* monoclinic strontium pyroborate (101) grown on trigonal barium antimonate (101̄1): r2SCAN+rVV10 work of separation 1.21 J/m², shortest distance across 2.03 Å, interface dipole -2.95 eV
* R-3m As(0001) on P63/mmc WS2(0001), fit 2: r2SCAN+rVV10 with HSE06 band edges (remark: this method failed a lab check: a barrier's change between two metals on one substrate) electron barrier 0.454 eV, hole barrier 1.05 eV
* indium (101)/SrO-terminated strontium titanate (001) interface: r2SCAN+rVV10 spacing 2.73 Å
* MgNi4Ga3 (R-3m): PBEsol volume 12.2 Å³ per atom
* Fm-3m KF(100) on I-42d CuInS2(110): r2SCAN+rVV10 work of separation 0.420 J/m², shortest distance across 2.13 Å, interface dipole -2.98 eV
* orthorhombic nickel monosilicide (001) grown on cubic calcium selenide (100): r2SCAN+rVV10 (remark: this method failed a lab check: work of separation) work of separation 0.767 J/m²
* vertical magnesium bromide/zirconium diselenide heterostructure of monolayers: r2SCAN+rVV10 with HSE06 band edges electron barrier from the lower sheet into the upper 2.79 eV
* Pmc21 InGaN2(100) [wurtzite (11-20)] on P21/c TlAsS2(001): r2SCAN+rVV10 work of separation 1.06 J/m², shortest distance across 1.90 Å, interface dipole -0.0525 eV
* silver (001)/lanthanum scandate (100) interface: r2SCAN+rVV10 with HSE06 band edges electron barrier 2.62 eV
* Fm-3m Xe(100) on Fd-3m Ge(110), fit 2: r2SCAN+rVV10 with HSE06 band edges valence offset (film less substrate) -3.60 eV, conduction offset (film less substrate) 2.70 eV
* CrB-type tantalum monoboride (001) grown on cubic germanium telluride (100): r2SCAN+rVV10 (remark: this method failed a lab check: work of separation) work of separation 2.58 J/m²
* interface between hafnium diboride and AlGaAs₂ (110): r2SCAN with HSE06 band edges (remark: this method failed a lab check: a barrier's change between two contacts on one III–V crystal; this method failed a lab check: a barrier's change between two nitrides or other such compounds on Si or Ge) electron barrier 0.623 eV, hole barrier 1.12 eV
* tetragonal lanthanum oxybromide (001)/cubic silicon (100) heterostructure: r2SCAN+rVV10 with HSE06 band edges valence offset (film less substrate) -2.99 eV, conduction offset (film less substrate) 0.917 eV
* tetragonal xenon difluoride (101) grown on cubic barium stannate (100): r2SCAN+rVV10 work of separation 0.624 J/m², shortest distance across 2.23 Å, interface dipole -0.608 eV
* cubic boron arsenide (110) grown on cubic cadmium fluoride (111): r2SCAN+rVV10 work of separation 1.45 J/m², shortest distance across 1.45 Å, interface dipole 0.421 eV
* interface between tantalum and CdZnTe₂ (110): r2SCAN interface energy 0.938 J/m²
* tetragonal ScTiAs (#129): r2SCAN work of adhesion to Cu(001) by r2SCAN 1.98 J/m², energy of the interface with Cu(001) by r2SCAN 0.94 J/m², wetting ratio with Cu(001) by r2SCAN 0.566
* vertical hafnium nitride bromide/gallium germanium telluride heterostructure of monolayers: r2SCAN+rVV10 binding energy 13.0 meV/Å², spacing 3.65 Å, interface dipole -0.0917 eV
* tetragonal strontium tungstate (112) grown on orthorhombic dicalcium silicide (001): r2SCAN+rVV10 work of separation 1.10 J/m², shortest distance across 2.25 Å, interface dipole 0.283 eV
* Pnma Ni2Si(001) on R-3m MgB9N(10-11): r2SCAN+rVV10 shortest distance across 1.85 Å, interface dipole 0.379 eV
* trigonal BaMg₂Sb₂ (0001) grown on cubic germanium (100), fit 2: r2SCAN+rVV10 work of separation 0.975 J/m², shortest distance across 2.63 Å, interface dipole -1.09 eV
* tetragonal germanium dioxide (110)/orthorhombic YCuS₂ (100) heterostructure: r2SCAN+rVV10 with HSE06 band edges valence offset (film less substrate) -2.41 eV, conduction offset (film less substrate) -1.31 eV
* P63/mmc Hf(0001) on P-3m1 PtS2(0001): r2SCAN+rVV10 (remark: this method failed a lab check: work of separation) work of separation 2.60 J/m²
* Fm-3m Pt(100) on R-3m Ti8C5(01-12): r2SCAN+rVV10 work of separation 4.77 J/m², shortest distance across 2.09 Å, contact potential 2.14 eV
* interface between trimolybdenum silicide and AlGaAs₂ (001): r2SCAN interface energy 1.40 J/m²
* Pnna SnWO4(010) on 4H SiC(11-20): r2SCAN+rVV10 work of separation 0.952 J/m², shortest distance across 2.31 Å, interface dipole -0.504 eV
* fcc aluminum (111) grown on cubic gallium antimonide (111)B, fit 4: r2SCAN+rVV10 (remark: this method failed a lab check: work of separation) work of separation 0.986 J/m²
* In₀.₇₅Al₀.₂₅As₀.₈₇₅Sb₀.₁₂₅/AlAs₁₋ₓSbₓ (x = 0.875) interface, pseudomorphic on In₀.₈₇₅Ga₀.₁₂₅As(001): HSE06 + SOC electron barrier from the first layer into the second 0.972 eV, hole barrier from the first layer into the second -0.182 eV, calculated first layer's gap 0.624 eV, calculated second layer's gap 1.41 eV
* 413 MAX phase AlTi₄N₃ (0001) grown on ferroelectric orthorhombic zirconia (100), fit 4: r2SCAN+rVV10 (remark: this method failed a lab check: work of separation) work of separation 2.88 J/m²
* C2/m BaBiO3(10-1) on Pn-3m Cu2O(110): r2SCAN+rVV10 with HSE06 band edges valence offset (film less substrate) 0.494 eV, conduction offset (film less substrate) -0.870 eV
* tetragonal NaPd₄Zn₈ (#139), partner: Mg(0001), face: (1 0 0): a learned potential, on a structure that it relaxed and DFT didn't work of adhesion to Mg(0001) by a learned potential, on a structure that it relaxed and DFT didn't 1.97 J/m², wetting ratio with Mg(0001) by a learned potential, on a structure that it relaxed and DFT didn't 1.523
* bcc tungsten (110) grown on orthorhombic Ag₂BaSnS₄ (010): r2SCAN+rVV10 (remark: this method failed a lab check: work of separation) work of separation 2.31 J/m²